First-principles data

## V_O+2H complex in a-InGaZnO (In:Ga:Zn = 3:1:2), averaged over sites, Fermi level at E_C, chemical potentials from ½O2 and ½H2
HISS results
remark: a learned potential made the glass; not checked against measurements
formation energy in charge state +2: 2.95 eV
formation energy in charge state 0: 4.08 eV

## cyclo[C(CH2CH3)CH2CH2CHCH] adsorbed on Co(0001)
RPBE//rev-vdW-DF2 results
remark: the same calculation in rev-vdW-DF2 missed its lab check
E_form using CH4 gas and H2 gas as references: 7.88 eV

## Ru(CH3) adsorbate on Ru(0001)
r²SCAN+rVV10//rev-vdW-DF2 results
remark: the same calculation in rev-vdW-DF2 missed its lab check
formation energy (reference species: Ru(s), CH4(g), H2(g)): 1.38 eV

## interstitial Cl in amorphous In-Ga-Zn oxide (In:Ga:Zn = 5:1:3), at a site where it rests at charge -1 as a chloride ion, with Cl bonded to Zn at 2.49 Å, Zn at 2.72 Å, In at 2.74 Å, Fermi level at the conduction band minimum, against ½Cl2
HISS results
remark: a learned potential made the glass; not checked against measurements; one site in one model
formation energy in charge state -1: -0.65 eV

## Al(CH3CH(CH2)CH3) adsorbed on Al/Rh-terminated RhAl(110)
optB88-vdW//rev-vdW-DF2 results
remark: the same calculation in rev-vdW-DF2 missed its lab check
formation energy (reference species: Al(s), CH4(g), H2(g)): 0.73 eV

## Mo(HF)(NH)F5/β-Mo2N(001) (mixed Mo/N termination)
RPBE//rev-vdW-DF2 results
remark: the same calculation in rev-vdW-DF2 missed its lab check; a bond is so stretched that an adsorbate may be little more than its pieces; some starts fell apart, so it may be short-lived
E_form using solid Mo and HF, NH3 and H2 gases as references: -3.28 eV

## AlCl4 adsorbed on the Al/Ir termination of IrAl(110)
r²SCAN+rVV10//rev-vdW-DF2 results
remark: the same calculation in rev-vdW-DF2 missed its lab check
formation energy (reference species: Al(s), HCl(g), H2(g)): -5.99 eV

## P2 on Si-terminated NbSi2(10-12)
r²SCAN+rVV10//rev-vdW-DF2 results
remark: the same calculation in rev-vdW-DF2 missed its lab check; the surface itself rearranges
E_form using PH3 gas and H2 gas as references: -2.76 eV

## Mo(cyclo[CCHCHCHCH]) adsorbed on Si-terminated Mo3Si(110)
rev-vdW-DF2 results
remark: this method missed its lab check
formation energy (reference species: Mo(s), CH4(g), H2(g)): 4.87 eV

## F on O's site in amorphous InGaZnO4 of low density (4.75 g/cm³), at an O site originally bonded to Ga at 1.88 Å, Zn at 2.01 Å, In at 2.26 Å, In at 2.45 Å, Fermi level at the conduction band minimum, against ½F2 and ½O2
HSE06 (relaxed in HSE06) results
remark: a learned potential made the glass; not checked against measurements; one site in one model
formation energy in charge state +1: -0.61 eV
formation energy in charge state -1: -0.60 eV

## Si(CH3)2(OC(CF3)(CHC(CF3)(O)))* on Ir(111)
rev-vdW-DF2 results
remark: this method missed its lab check
formation energy w.r.t. CH4(g), SiH4(g), H2O(g), HF(g) and H2(g): 6.80 eV

## Ni(CH3C(O)CHC(CH2)O) adspecies on (111)-oriented Ni
RPBE//rev-vdW-DF2 results
remark: the same calculation in rev-vdW-DF2 missed its lab check
E_form using solid Ni and CH4, H2O and H2 gases as references: 7.59 eV

## F_O defect in a-In-Ga-Zn-O with a cation ratio of In:Ga:Zn = 2:2:1, averaged over sites, Fermi level at E_C, chemical potentials from ½F2 and ½O2
DFT (r2SCAN) results
remark: a learned potential made the glass; not checked against measurements; some sites trap no further electrons
formation energy in charge state +1: -1.19 eV

## SiHCl2 adsorbed on (112)-oriented, Si-terminated tetragonal MoSi2 after prior adsorption of 9.7 N atoms/nm², slab area 1.24 × 10⁻¹⁴ cm² per cell
optB88-vdW//rev-vdW-DF2 results
remark: the same calculation in rev-vdW-DF2 missed its lab check on clean surfaces; the surface itself rearranges; the layer has a lower arrangement that the search missed; may include a further rebuilding of the surface
formation energy referenced to gas-phase HCl, SiH4 and H2: -2.90 eV

## Al(N(CH3)2)(dmap) adsorbed on Al/Ni-terminated NiAl(110), dmap: 1-dimethylamino-2-propoxide
r²SCAN+rVV10//rev-vdW-DF2 results
remark: the same calculation in rev-vdW-DF2 missed its lab check
formation energy (reference states: Al(s), CH4(g), H2O(g), NH3(g), H2(g)): 2.98 eV

## interstitial O in amorphous In-Ga-Zn oxide (In:Ga:Zn = 1:1:2), at a site where it rests at charge 0 as a peroxide ion, with O bonded to Ga at 1.90 Å, In at 2.47 Å, and O bonded to Ga at 1.89 Å, Zn at 2.03 Å, Fermi level at the conduction band minimum, against ½O2
DD-PBE0 results
remark: a learned potential made the glass; not checked against measurements, and a related check on crystals missed; one site in one model; includes a lasting rearrangement of the glass
formation energy in charge state -2: -1.47 eV